| compound | system | method | remark | result |
|---|---|---|---|---|
| near-interface Si dangling bond with three Si back-bonds at Al2O3/Si(001) | 0.9 Å into the Si from interface 1, the upper (001) face of Si against Al2O3, total charge +1, reaction: Si-H + H in a bond of the channel → bare Si + H2 | DFT (r2SCAN) | one path at one site in one model; an end point may not be fully relaxed; more than one step, with one saddle converged; the same calculation in HSE06 missed its lab check | transition-state energy E_TS referenced to an isolated neutral DB, H2(g) and a hole at the silicon valence band edge 0.58 eV |
| Si dangling bond with two Si and one O back bonds near the Si(001)/HfO2 interface | 0.6 Å into the Si from interface 2, the lower (001) face of Si against HfO2, total charge +1, reaction: Si-H + H on an anion → bare Si + H2 | hybrid DFT (HSE06) | one path at one site in one model; this method missed its lab check | transition-state energy E_TS referenced to an isolated neutral DB, H2(g) and a hole at the silicon valence band edge -0.25 eV; product-state energy referenced to the neutral dangling bond alone, gaseous H2 and a hole at the valence band edge of Si -0.32 eV |
| trivalent Si center back-bonded to two N atoms and one O atom near the Si(001)/Si2N2O interface | 3.5 Å into the amorphous Si2N2O from interface 1, total charge +1, reaction: among the atoms of Si-H + H on an anion, a step that breaks O-H and forms H-H | HISS | one path at one site in one model; a more direct path may be much lower; the H2 is bound to the site; not checked against measurements | transition-state energy E_TS referenced to an isolated neutral DB, H2(g) and a hole at the silicon valence band edge -0.12 eV |
| near-interface Si dangling bond with three Si back-bonds at SiO2/Si(001) | 0.7 Å into the Si from interface 2, total charge +1, reaction: Si-H + H in a bond of the channel → bare Si + H2 | hybrid DFT (HSE06) | one path at one site in one model; an end point may not be fully relaxed; this method missed its lab check | transition-state energy E_TS referenced to an isolated neutral DB, H2(g) and a hole at the silicon valence band edge 0.43 eV; product-state energy referenced to the neutral dangling bond alone, gaseous H2 and a hole at the valence band edge of Si 0.11 eV |